Calculated properties

Cu7GaAl4 (P-1)
functional: PET-OMat-S (machine-learned potential)
wavenumber of the lowest-lying optical phonon at the Brillouin zone centre (negative if imaginary): 92.07 cm⁻¹

MoPt3Cu2 (P4/mmm)
functional: vdW-DF
calculated bandgap energy: 0.00 eV

Mg5VRh6(0 1 0) slab (Cmmm), 19.4 Å film
functional: vdW-DF-C09
density of states N(E) averaged over approximately EF ± 0.2 eV: 0.444 states/eV per atom

Ru2Ni2Cu3 (R3m)
functional: HISS
calculated bandgap energy: 0.00 eV